Calculated properties

r2SCAN predicts that an O atom (neighbours Zn at 1.93 Å (which has 4 O), Zn at 1.94 Å (5 O), Zn at 1.94 Å (4 O), Zn at 2.10 Å (5 O)) in amorphous In-Ga-Zn-O (In:Ga:Zn = 5:1:6) (no defects, quench #1) (remark: not checked against measurements; a learned potential made the glass) has an initial-state chemical shift of the O 1s binding energy from its mean in the defect-free film of -0.14 eV.